hybrid DFT (HSE06) run on ZrTiSe4 (P2/m) (remark: doubtful: it includes the strain energy of another functional's geometry) finished: energy of formation = -1.38 eV/atom
N12 run on LaYAuZn (P4mm) finished: energy of formation = -0.51 eV/atom
DFT (r2SCAN) run on CuSiBiS (R3m) finished: energy of formation = -0.10 eV/atom
DFT (r2SCAN) run on BaCu2SnS3Se (P1) finished: energy of formation = -0.93 eV/atom
MACE-MPA-0 (machine-learned potential) run on IrPdNi2Ge2 (P4mm) finished: energy of formation = -0.31 eV/atom
hybrid DFT (HSE06) run on NaLiRb2S2 (C2) (remark: doubtful: it includes the strain energy of another functional's geometry) finished: energy of formation = -1.02 eV/atom
rev-vdW-DF2 run on LiSeSbS (Pm) finished: energy of formation = -0.69 eV/atom
r²SCAN-L run on Cs2PtF4Cl2 (I4/mmm) finished: energy of formation = -2.00 eV/atom